Calculated properties

crystal & symmetry & system & functional & remark & result \\
\hline
SnMg$_2$SiN$_4$ & I-4 & Al-for-Si substitution, (001)-oriented, in-plane biaxial strain of -1.5%, 1 of 4 sites doped & AM05 & - & net spin moment of the cell 0.999 μB; largest spin moment on one atom 0.096 μB \\
MgBa$_2$O$_3$ (001) & C2/c & t$_{film}$ = 6.2 Å & r²SCAN & - & calculated smallest direct gap 2.987 eV \\
Ta3Nb5N8 & P-6m2 & C substituting for N (site 1 of 4), 4.17% C & LDA & - & density of states within about 0.4 eV of the Fermi level 0.230 states/eV per atom \\
IrYSi$_3$ & I4mm & Ga-for-Si substitution (5-fold site), 1-in-15 replacement & PBEsol & - & density of states within about 0.4 eV of the Fermi level 0.285 states/eV per atom \\
IrV$_3$ & Fm-3m & neutral Ir vacancy, supercell of 32 atoms & HSE06 & - & density of states within about 0.4 eV of the Fermi level 0.501 states/eV per atom \\
SnAg$_2$Au & I-4m2 & - & r²SCAN & - & density of states within about 0.4 eV of the Fermi level 0.242 states/eV per atom \\
Zr3TiSeTe7 & P3m1 & neutral Ti-on-Te antisite (site 2 of 7), 36-atom cell, from the pure elements & PET-OMat-S (machine-learned potential) & doubtful: it includes the strain energy of another functional's geometry & formation energy 3.0 eV \\
Ni$_2$PtCoGe$_2$ & P4mm & - & PBEsol & - & volume 13 Å³ per atom \\
CsBH4 & F-43m & (001) surface, 14.4 Å film & LDA & - & ionization potential 6.5 eV \\
Cr3Si-type AlNb$_3$ & - & - & OFR2 & - & density of states within about 0.4 eV of the Fermi level 1.290 states/eV per atom \\
D024 Pt$_3$Ti & - & Ge-for-Ti substitution (site 2 of 2), 1-in-12 replacement & PBEsol & - & substitution energy 2.4 eV \\
Zr$_2$I$_2$BrCl & P1 & - & PET-OMat-S+D3(BJ) (machine-learned potential) & - & formation energy -1.5 eV per atom \\